DFT results

The band of the antisymmetric Mo-Cl stretch of Cl bonded to Mo (the higher in wavenumber of 2 such; one mode per cell) at the reacting site after the step O-MoCl4* + SiH4 → O-MoHCl3* + SiH3Cl (earlier: MoCl5 binds at O-H and loses Cl as HCl) on OH-terminated α-cristobalite SiO2(101) with 4.9 single Si-OH groups per nm² (1.6 nm² per periodic cell) was studied in r2SCAN+rVV10 (remark: such values missed their lab check in r2SCAN+rVV10; noisy force constants; the product may have lower forms; less sure, as it couples to atoms that were held), where its vibrational frequency in the harmonic approximation equals 411 cm⁻¹ and its harmonic frequency ω of the deuterated analog (D for H) equals 409 cm⁻¹. Within DFT-HSE06, Na on Zn's site next to a vacancy of O in wurtzite ZnO in P63mc (charge 0, spin 1/2, about Cs symmetry, nucleus: O with 4 Zn at 1.93 to 1.99 Å, 1.93 Å from the atom with the most spin, mean of 2 alike) (remark: this charge is never the stable one) is found to have an atomic p spin population ρp (PAW sphere) of 0.024 electrons. A Si atom (bonded to 1 H at 1.48 Å, 2 O at 1.62 to 1.63 Å and 1 Si at 2.38 Å; bonded to the added H; 0.2 Å into the amorphous SiO2 from the Si/SiO2 interface at the channel's upper face) at interstitial H (charge 0; spin moment 1 μB; 1.3 Å into the amorphous SiO2 from the Si/SiO2 interface at the channel's upper face) in a stack of ZrO2-on-SiO2 dielectric stack on the (001) surface of silicon was studied in HSE06 ΔSCF (remark: atoms' shifts narrowly missed their lab check; one small model of the interface; the mean of any spin-split line; the frozen core made Si's shifts 12% too large in test molecules; includes this model's interface dipole), where its Si 2p binding energy minus its mean over interior atoms of the silicon without the defect equals 1.94 eV. Within DFT-PBEsol, a lone Rh ad-atom directly on GaAs(110), with no layer in between (remark: the same calculation in r2SCAN+rVV10 missed its lab check on barriers; it lies within the top layers, so is no ordinary adatom; the saddle lies beneath the surface) is found to have a second-lowest directional hopping barrier for surface diffusion of 1.086 eV. A C atom (in C7H20NSi, which has no bond to the surface; bonded to 3 H and Si; C-Si 1.85 Å; one of 2 alike) of reacted SiMe3(NEt2) (turned into C7H20NSi (with H from the slab, with no bond to the surface)) on hydroxylated (001) face of anatase-phase TiO2 bearing 4.7 terminal OH groups per square nanometer (areal coverage of 0.78 per square nanometer) was studied in HSE06 ΔSCF on r2SCAN+rVV10 geometries (remark: its lab check passed, but had no case like this; the real surface's full reconstruction is left out; other products may be lower), where its binding energy Eb of the carbon 1s level with respect to the vacuum level of the surface without adsorbates (calibrated to one measured line) equals 290.27 eV. Within LAK on r2SCAN geometries, the monoclinic β polymorph of Ga2O3 (C2/m) with Ga-site W doping (site fraction 8.33%, dopant density 3.2×10²¹/cm³) (neutral dopant in a periodic supercell, site coordinated by 6 O, undoped r2SCAN lattice parameters, Cs site symmetry, without SOC) (remark: not checked against measurements) is found to have a calculated average energy of the spin-majority W d gap state, referenced to the valence-band maximum of 3.38 eV, a calculated onset of the majority-spin W d-derived gap states above the VBM of 2.93 eV, a calculated upper edge of the majority-spin W d in-gap level relative to the VBM of 3.64 eV, a filling of the majority-spin tungsten d level in the gap of 100 % and a tungsten share of the majority-spin W d band in the band gap of 79 %. Within DFT-r2SCAN, Al3Sc in Pm-3m (L12 structure, in shear on (001) along [100], other stresses relaxed) (remark: this method missed its lab check; in r2SCAN an instability sets in before the peak) is found to have a normalized ideal shear strength τ_max/G of 0.132. Substitutional Nb on the Al site (NbAl) in CuAu-I GaAlAs2 (alloy with an ordered atomic arrangement) was studied in r2SCAN with HSE06 band edges (remark: less sure for a partly filled d or f shell), where its (0/+1) thermodynamic transition level above the valence band edge equals 0.58 eV and its (0/+1) thermodynamic transition level below the conduction band edge equals 1.27 eV. An O atom (bonded to 3 In and 1 Zn at 2.02 to 2.19 Å) in indium zinc oxide (amorphous, 5 In per 1 Zn) (quenched structure 6, no defects) was studied in DFT-r2SCAN (remark: such values missed their lab check; a learned potential made the glass), where its NQCC C_Q for ¹⁷O equals -1.61 MHz and its asymmetry parameter of the nuclear quadrupole interaction equals 0.82. Within ωB97X-D3(BJ), the transition state of the gas-phase abstraction Ru(cymene)(chd) + CH3 → Ru(cyclo[C(CH(CH2)(CH3))CHCHC(CH3)CHCH])(chd) + CH4 (doublet path; chd: 1,3-cyclohexadiene, cymene: p-cymene) is found to have a bond-breaking C···H distance of 1.32 Å, a Mayer bond order of the breaking C–H bond of 0.53, a distance between the C and H atoms of the bond being made of 1.37 Å and a MBO of the forming C–H bond of 0.54. Within DFT-r2SCAN, an O atom (bonded to 1 Ga and 3 Zn at 1.87 to 2.05 Å) in amorphous Ga-Zn oxide (Ga:Zn = 2:1) (defect-free, quenched sample 4) (remark: such values missed their lab check; a learned potential made the glass; the sign means little, as η is near 1) is found to have a NQCC C_Q for ¹⁷O of 1.78 MHz and an asymmetry parameter of the nuclear quadrupole interaction of 1. An O atom (bonded to 2 Ga and 1 Zn; 3.21 Å from the defect) at interstitial H (charge -1; as H on metal; nearest metals Ga at 1.7 Å, Ga at 1.8 Å, Ga at 2.8 Å, Ga at 3.0 Å and Ga at 3.6 Å) in amorphous Ga-Zn oxide (Ga:Zn = 5:1) was studied in DFT-r2SCAN (remark: not checked against measurements; a learned potential made the glass; usually not the lowest form at this charge; includes a lasting rearrangement of the glass; without the cell's charged background, about 0.2 eV higher per unit of positive charge; with the core hole its sign may differ), where its initial-state O 1s core-level shift (CLS) from the mean O binding energy in the defect-free film equals 0.31 eV and its O 1s binding energy shift in the initial-state approximation, relative to the same atom without the defect equals 0.01 eV.